Calculated properties

crystal; case; functional; remark; result
the reaction CH2CHNCCH2* → CH2CNCCH2* + H* on Co/Si-terminated CoSi2(110); -; harmonic transition-state theory on optB88-vdW//rev-vdW-DF2; "the same calculation in rev-vdW-DF2 missed its lab check on barriers; the surface itself rearranges"; "log10 of the rate constant of the forward reaction in s⁻¹ at 200 °C 5.0; log10 of the rate constant of the forward reaction in s⁻¹ at 300 °C 6.5; log10 of the rate constant of the forward reaction in s⁻¹ at 400 °C 7.7"
the reaction Zr(CH2)(CH3)Cp2* → Zr(CH3)Cp2* + CH2* on Si-terminated ZrSi2(021) (axes c < a < b); -; harmonic transition-state theory on optB88-vdW//rev-vdW-DF2; the same calculation in rev-vdW-DF2 missed its lab check on barriers; "log10 of the rate constant of the forward reaction in s⁻¹ at 200 °C 6.7; log10 of the rate constant of the forward reaction in s⁻¹ at 300 °C 7.6; log10 of the rate constant of the forward reaction in s⁻¹ at 400 °C 8.2; log₁₀(k_−1/s⁻¹), reverse step, per site with θ = 1 for each reacting adsorbate, T = 300 °C 9.6"
reaction tmeda* → CH3N(CH3)CH2CH2* + N(CH3)2* on Al-terminated Ni2Al3(10-11); tmeda: tetramethylethylenediamine; harmonic transition-state theory on rev-vdW-DF2; this method missed its lab check on barriers; "log10 of the rate constant of the forward reaction in s⁻¹ at 200 °C 3.8; log10 of the rate constant of the forward reaction in s⁻¹ at 300 °C 5.6; log10 of the rate constant of the forward reaction in s⁻¹ at 400 °C 6.9; log₁₀(k_−1/s⁻¹), reverse step, per site with θ = 1 for each reacting adsorbate, T = 300 °C -12.7; base-10 logarithm of the reactive sticking coefficient at 300 °C -0.3"
reaction Ir(C2H4)2(acac)* → Ir(C2H4)(acac)* + C2H4* on Ir(111) precovered with 5.6 NH per nm²; 1.61 nm² cell, acac: acetylacetonate; harmonic transition-state theory on r²SCAN+rVV10//rev-vdW-DF2; "the same calculation in rev-vdW-DF2 missed its lab check on clean surfaces' barriers; the layer has a lower arrangement that the search missed; the layer rearranges into a higher form than its reference, and a lower one may exist; the search may have missed a lower arrangement of the layer; may be too fast, as any rise to the separated fragments isn't counted"; "log10 of the rate constant of the forward reaction in s⁻¹ at 200 °C 2.8; log10 of the rate constant of the forward reaction in s⁻¹ at 300 °C 4.9; log10 of the rate constant of the forward reaction in s⁻¹ at 400 °C 6.4"
cyclopentadiene dehydrogenation (C5H6* → C5H5* + H*) on Al/Ru-terminated RuAl(110); -; harmonic transition-state theory on r²SCAN+rVV10//rev-vdW-DF2; "the same calculation in rev-vdW-DF2 missed its lab check on barriers; the slab's lower magnetic state isn't used"; "log10 of the rate constant of the forward reaction in s⁻¹ at 200 °C 10.6; log10 of the rate constant of the forward reaction in s⁻¹ at 300 °C 11.0; log10 of the rate constant of the forward reaction in s⁻¹ at 400 °C 11.3; log₁₀(k_−1/s⁻¹), reverse step, per site with θ = 1 for each reacting adsorbate, T = 300 °C 4.9; base-10 logarithm of the reactive sticking coefficient at 300 °C 0.0"
reaction Ni(CH2CHCH2)(Cp)* → Ni(cyclo[CCHCHCHCH])(CH2CHCH2)* + H* on Al/Ni-terminated NiAl(110) precovered with 10.7 H per nm²; periodic surface cell of 0.94 square nanometres; harmonic transition-state theory on RPBE//rev-vdW-DF2; "may be too fast, as any rise to the separated fragments isn't counted; the reactant is unbound in this method, so this means little"; "log10 of the rate constant of the forward reaction in s⁻¹ at 200 °C -2.5; log10 of the rate constant of the forward reaction in s⁻¹ at 300 °C 0.0; log10 of the rate constant of the forward reaction in s⁻¹ at 400 °C 1.8"
reaction MoH2(EtCp)2* → MoH2(EtCp)* + (EtCp)* on Mo(110) precovered with 9.1 O per nm²; periodic surface cell of 1.75 square nanometres; harmonic transition-state theory on RPBE//rev-vdW-DF2; "an adsorbate's ring lies on the surface, and has nearly left its metal; may be too fast, as any rise to the separated fragments isn't counted"; "log10 of the rate constant of the forward reaction in s⁻¹ at 200 °C 10.2; log10 of the rate constant of the forward reaction in s⁻¹ at 300 °C 10.5; log10 of the rate constant of the forward reaction in s⁻¹ at 400 °C 10.8"
ZrI4* + AlI2* → AlI3* + ZrI3* on the Al-terminated D023 ZrAl3(110) surface; -; harmonic transition-state theory on rev-vdW-DF2; "this method missed its lab check on barriers; only an estimate, as no saddle converged; further bonds break past the saddle"; "log10 of the site-normalized forward rate constant in s⁻¹ at unit coverages, 200 °C 7.7; log10 of the site-normalized forward rate constant in s⁻¹ at unit coverages, 300 °C 8.6; log10 of the site-normalized forward rate constant in s⁻¹ at unit coverages, 400 °C 9.2; log₁₀(k_−1/s⁻¹), reverse step, per site with θ = 1 for each reacting adsorbate, T = 300 °C 11.2"
adsorbed CH3C(CH2)N → adsorbed CH3C(CH)N + adsorbed H on θ-CuAl2(101) with Al/Cu termination; -; harmonic transition-state theory on optB88-vdW//rev-vdW-DF2; "the same calculation in rev-vdW-DF2 missed its lab check on barriers; the surface itself rearranges"; "log10 of the rate constant of the forward reaction in s⁻¹ at 200 °C 3.2; log10 of the rate constant of the forward reaction in s⁻¹ at 300 °C 4.9; log10 of the rate constant of the forward reaction in s⁻¹ at 400 °C 6.0; log₁₀(k_−1/s⁻¹), reverse step, per site with θ = 1 for each reacting adsorbate, T = 300 °C 2.7"
reaction MoH2Cp2* → MoH2(Cp)* + (Cp)* on Si-terminated Mo5Si3(110); -; harmonic transition-state theory on r²SCAN+rVV10//rev-vdW-DF2; "the same calculation in rev-vdW-DF2 missed its lab check on barriers; the saddle has no imaginary mode on a rigid slab; DFT didn't follow the whole path"; "log10 of the rate constant of the forward reaction in s⁻¹ at 200 °C 10.2; log10 of the rate constant of the forward reaction in s⁻¹ at 300 °C 10.8; log10 of the rate constant of the forward reaction in s⁻¹ at 400 °C 11.2; log₁₀(k_−1/s⁻¹), reverse step, per site with θ = 1 for each reacting adsorbate, T = 300 °C -3.0; base-10 logarithm of the reactive sticking coefficient at 300 °C 0.0"
the reaction IrF6* → IrF5* + F* on Si-terminated IrSi(011) (axes b < a < c) precovered with 7.6 Si per nm²; 1.57 nm² cell; harmonic transition-state theory on rev-vdW-DF2; "this method missed its lab check on clean surfaces' barriers; the surface itself rearranges; an adsorbed state may be short-lived; it may split as it lands; may be too fast, as any rise to the separated fragments isn't counted; further bonds break past the saddle"; "log10 of the rate constant of the forward reaction in s⁻¹ at 200 °C 12.2; log10 of the rate constant of the forward reaction in s⁻¹ at 300 °C 12.4; log10 of the rate constant of the forward reaction in s⁻¹ at 400 °C 12.5"
surface reaction PtF5_ads → PtF4_ads + F_ads on single-crystal Pt(111); -; harmonic transition-state theory on rev-vdW-DF2; this method missed its lab check on barriers; "log10 of the rate constant of the forward reaction in s⁻¹ at 200 °C 7.6; log10 of the rate constant of the forward reaction in s⁻¹ at 300 °C 8.5; log10 of the rate constant of the forward reaction in s⁻¹ at 400 °C 9.2; log₁₀(k_−1/s⁻¹), reverse step, per site with θ = 1 for each reacting adsorbate, T = 300 °C 3.8"
reaction Si2Cl6* → 2 SiCl3* on Ni/Si-terminated NiSi(111) precovered with 2.6 PF3 per nm²; periodic surface cell of 1.16 square nanometres; harmonic transition-state theory on r²SCAN+rVV10//rev-vdW-DF2; "the same calculation in rev-vdW-DF2 missed its lab check on clean surfaces' barriers; only an estimate, as no saddle converged; may be too fast, as any rise to the separated fragments isn't counted; further bonds break past the saddle"; "log10 of the rate constant of the forward reaction in s⁻¹ at 200 °C -2.5; log10 of the rate constant of the forward reaction in s⁻¹ at 300 °C -0.1; log10 of the rate constant of the forward reaction in s⁻¹ at 400 °C 1.7; log10(reaction probability per collision from the gas) at 300 °C, site blocking by the layer ignored -12.8"
fragmentation SiICH3(a) → CH3(a) + SiI(a) on (210)-oriented HfSi with silicon termination (axis convention b < c < a); -; harmonic transition-state theory on RPBE//rev-vdW-DF2; -; "log10 of the rate constant of the forward reaction in s⁻¹ at 200 °C -3.7; log10 of the rate constant of the forward reaction in s⁻¹ at 300 °C -0.8; log10 of the rate constant of the forward reaction in s⁻¹ at 400 °C 1.3; log₁₀(k_−1/s⁻¹), reverse step, per site with θ = 1 for each reacting adsorbate, T = 300 °C 8.1"
surface reaction HI(ads) + Cl(ads) → HCl(ads) + I(ads) on Ru(0001) bearing 5.9 preadsorbed Cl per nm²; periodic surface cell of 1.02 square nanometres; harmonic transition-state theory on optB88-vdW//rev-vdW-DF2; "the same calculation in rev-vdW-DF2 missed its lab check on clean surfaces' barriers; the barrier may be too low, as DFT didn't follow the whole path; DFT didn't follow the whole path"; "log10 of the site-normalized forward rate constant in s⁻¹ at unit coverages, 200 °C 5.4; log10 of the site-normalized forward rate constant in s⁻¹ at unit coverages, 300 °C 6.6; log10 of the site-normalized forward rate constant in s⁻¹ at unit coverages, 400 °C 7.4; log₁₀(k_−1/s⁻¹), reverse step, per site with θ = 1 for each reacting adsorbate, T = 300 °C 2.9"
the reaction Ti(N(CH3)2)2(NH3)(Cp)* → Ti(N(CH3)2)(NH3)(Cp)* + N(CH3)2* on N/Ti-terminated TiN(100); -; harmonic transition-state theory on r²SCAN+rVV10//rev-vdW-DF2; "the same calculation in rev-vdW-DF2 missed its lab check on barriers; the barrier may be too low, as DFT didn't follow the whole path"; "log10 of the rate constant of the forward reaction in s⁻¹ at 200 °C 7.8; log10 of the rate constant of the forward reaction in s⁻¹ at 300 °C 8.6; log10 of the rate constant of the forward reaction in s⁻¹ at 400 °C 9.1; log₁₀(k_−1/s⁻¹), reverse step, per site with θ = 1 for each reacting adsorbate, T = 300 °C 4.6"